First-principles data

crystal  system  method  calculated minimum direct band gap [eV]
Mo1 O2  nanosheet, in-plane strain: +4%, biaxial  HSE06  2.440